Calculated properties

Task: estimate the r2SCAN result for the (001) surface of NbGa (I41/amd) (4.9 Å film).
Answer: density of states within about 0.2 eV of the Fermi level 0.335 states/eV per atom